Ta₂Mo₂S₇Se (space group P3m1) by DFT (LDA) (remark: doubtful) => density of states within about 0.4 eV of the Fermi energy 0.340 states/eV per atom
Al₂Si₂O₇(001) (space group C2/c), 8.8 Å slab by HSE06@PBE => calculated E_g (direct) 6.642 eV
In3Ga2Sb5 (space group C2) by SevenNet-0+D3(BJ) (machine-learned potential) => lowest zone-center optical phonon frequency (negative if imaginary) 45.83 cm^-1
TiSiC2 (space group P3m1), N substituting for C (site 2 of 6), 1 in 18 by DFT-PBEsol => calculated maximum gap around the Fermi energy 0.633 eV, calculated energy of the lowest unoccupied state relative to the highest occupied state 0.000 eV
ScLiTe₂(112̄0) (space group R3m), 6.9 Å slab by DFT-PBEsol => electron affinity (EA) 4.17 eV
cubic Y₂O₃, Liᵢ⁰, Y-rich environment, 40 atoms per supercell by DFT-PBEsol => energy of formation 1.43 eV
GaIn₃PSb₃ (space group Pmm2), Sb_P⁰, relative to the pure elements, supercell of 32 atoms by DFT-r2SCAN (remark: doubtful: it includes the strain energy of another functional's geometry) => energy of formation -0.25 eV
Co (space group Fm-3m), (110) surface, 6.1 Å film by DFT-PBE (remark: doubtful: it includes the strain energy of another functional's geometry) => surface energy γ 2.48 J/m^2; vs expt.: Co (Fm-3m): mean surface energy = 1.95 J/m² (solid-vapour, near melting point)